The recoil ejection of HfBr2 from the surface of amorphous HfO2 with 6.7 OH per nm², then modified (OH replaced by Br: 6.7 per nm²) (kick along the outward normal to the group HfBr2 as a whole, which has 2 Hf-O and 1 Hf-Br bonds to the surface and whose Hf lies 2.07 Å below the highest atom, 1.19 nm² cell at 0 K, one trajectory after a recoil of 11.31 eV) was studied in r2SCAN molecular dynamics (remark: may be off, as the trajectory didn't conserve energy well; a learned potential made the glass), where its gain in potential energy (at 191.23 fs) equals 6.37 eV, its gain in potential energy (at 227.13 fs) equals 6.53 eV, its gain in potential energy (at 262.97 fs) equals 7.00 eV, its gain in potential energy (at 307.73 fs) equals 7.33 eV and its gain in potential energy (at 363.93 fs) equals 7.38 eV. The recoil ejection of TiO from the surface of (100)-oriented TiN with 8.4 × 10¹⁴ oxygen atoms/cm² added to its bare surface (kick along the outward normal to the group TiO as a whole with ligands that it shared with its neighbours, which has 5 Ti-N and 1 O-Ti bonds to the surface and whose Ti lies 1.80 Å below the highest atom, 0.71 nm² cell at 0 K, one trajectory after a recoil of 13.85 eV) was studied in r2SCAN molecular dynamics, where its gain in potential energy (at 83.65 fs) equals 8.62 eV, its gain in potential energy (at 104.53 fs) equals 9.40 eV, its gain in potential energy (at 124.18 fs) equals 9.47 eV, its gain in potential energy (at 152.25 fs) equals 9.98 eV and its gain in potential energy (at 183.1 fs) equals 9.47 eV. One impact of a neutral 50 eV Ar atom on bare Si(100) p(2x2) slab with tilted dimers (incident at 55° from the normal, on a line that passes 1.52 Å from Si 0.7 Å below the top and 1.34 Å from Si 1.4 Å below the top, slab at 0 K, depths below the host's highest atom, negative above it) was studied in r2SCAN molecular dynamics (remark: one trajectory, not a mean), where its gain in potential energy (at 290.8 fs) equals 14.54 eV and its gain in potential energy (at 332.8 fs) equals 14.16 eV. Within r2SCAN molecular dynamics, the recoil ejection of Br from the surface of Br-modified Mo(110) (7.2 Br nm⁻² added to the bare surface) (kick along the outward normal to the Br atom, which has 3 Br-Mo bonds to the surface and is outermost, 0.84 nm² cell at 0 K, one trajectory after a recoil of 3.983 eV) (remark: the fragment may still share charge with the slab where its flight was stopped) is found to have a gain in potential energy (at 17.1 fs) of 0.56 eV, a gain in potential energy (at 37.1 fs) of 1.35 eV, a gain in potential energy (at 60.4 fs) of 1.95 eV, a gain in potential energy (at 82.91 fs) of 2.37 eV, a gain in potential energy (at 114.22 fs) of 2.78 eV and a gain in potential energy (at 149.69 fs) of 2.98 eV. Within r2SCAN molecular dynamics, the recoil ejection of WH from the surface of H-modified W(110) (4.7 H nm⁻² added to the bare surface) (kick along the outward normal to the group WH as a whole with ligands that it shared with its neighbours, which has 10 W-W, 1 W-H and 2 H-W bonds to the surface and whose W lies 1.11 Å below the highest atom, 0.85 nm² cell at 0 K, one trajectory after a recoil of 11.4 eV) is found to have a gain in potential energy (at 16.19 fs) of 1.30 eV, a gain in potential energy (at 31.59 fs) of 2.88 eV, a gain in potential energy (at 48.84 fs) of 4.45 eV, a gain in potential energy (at 70.84 fs) of 6.40 eV, a gain in potential energy (at 95.04 fs) of 7.92 eV and a gain in potential energy (at 125.43 fs) of 9.13 eV. Within r2SCAN molecular dynamics, the recoil ejection of O from the surface of rearranged form of fluorinated β-Ga2O3(010), with terminal F and bridging F (kick along the outward normal to the O atom, which has 4 O-Ga bonds to the surface and lies 3.01 Å below the highest atom, 1.37 nm² cell at 0 K, one trajectory after a recoil of 11.9 eV) is found to have a gain in potential energy (at 4.58 fs) of 1.44 eV, a gain in potential energy (at 9.69 fs) of 3.62 eV, a gain in potential energy (at 15.37 fs) of 4.84 eV, a gain in potential energy (at 23.47 fs) of 7.31 eV, a gain in potential energy (at 34 fs) of 8.73 eV and a gain in potential energy (at 47.88 fs) of 8.96 eV. The recoil ejection of O from the surface of Si0.5Ge0.5(100)-(2×1) with one H on each dimer atom, then O added at 6.5 per nm² (kick along the outward normal to the O atom, which has 2 O-Si bonds to the surface and lies 1.21 Å below the highest atom, 1.22 nm² cell at 0 K, one trajectory after a recoil of 12.02 eV) was studied in r2SCAN molecular dynamics, where its gain in potential energy (at 4.59 fs) equals 1.86 eV, its gain in potential energy (at 9.86 fs) equals 4.83 eV, its gain in potential energy (at 15.27 fs) equals 6.86 eV, its gain in potential energy (at 23.46 fs) equals 8.39 eV, its gain in potential energy (at 34.49 fs) equals 8.92 eV and its gain in potential energy (at 50.24 fs) equals 9.77 eV. Within r2SCAN molecular dynamics, one impact of a neutral 50 eV Ar atom on low-quartz SiO2(0001) with 9.7 geminal silanols per square nanometre, in which 6.3 OH per square nanometre have been exchanged for Cl (incident along the normal, aimed at a point 0.1 Å from the highest Si atom, on a line that passes 1.97 Å from Cl 2.7 Å above the top and 1.32 Å from H 1.7 Å above the top, slab at 0 K, depths below the host's highest atom, negative above it) (remark: the total energy wasn't well conserved; one trajectory, not a mean) is found to have a gain in potential energy (at 26.5 fs) of 2.14 eV, a gain in potential energy (at 30.9 fs) of 6.29 eV, a gain in potential energy (at 39.8 fs) of 21.50 eV, a gain in potential energy (at 87.7 fs) of 28.67 eV, a gain in potential energy (at 209 fs) of 21.09 eV and a gain in potential energy (at 331 fs) of 14.22 eV. The recoil ejection of GeCl from the surface of initially bare Ge(100), with buckled dimers (p(2×2)), then modified (added Cl: 3.1 per nm²) (kick along the outward normal to the group GeCl as a whole, which has 3 Ge-Ge bonds to the surface and whose Ge lies 2.03 Å below the highest atom, 1.28 nm² cell at 0 K, one trajectory after a recoil of 6.1 eV) was studied in r2SCAN molecular dynamics, where its gain in potential energy (at 185.32 fs) equals 4.65 eV and its gain in potential energy (at 238.91 fs) equals 4.87 eV.